First-principles data

1. CdF2 (P42/mnm, #136), cell parameters taken from HgF2: LDA (remark: doubtful: it relaxed to a cell whose proportions differ from the given one's by over 8%) computed VBM–CBM gap 2.42 eV [measured: unstrained CdF2 (Fm-3m): band gap 8.0 eV (approximate)]
2. Al4TeSe2S (P3m1, #156), (0001) in-plane biaxial strain of +1.5%: SCAN computed VBM–CBM gap 1.23 eV
3. In2Ga3AlSb6 (Cm, #8): mBJ computed VBM–CBM gap 0.63 eV
4. InAlO3 (P63/mmc, #194): r²SCAN computed VBM–CBM gap 3.02 eV
5. SrNiSi2O6 (C2/c): PBE computed VBM–CBM gap 1.49 eV
6. Na3LiCl4 (P-43m, #215): PBE0@PBE computed VBM–CBM gap 7.03 eV
7. WVSeTe3 (P3m1): rSCAN computed VBM–CBM gap 0.00 eV
8. HfVO4 (Pc, #7), ISPIN = 1: r²SCAN computed VBM–CBM gap 0.00 eV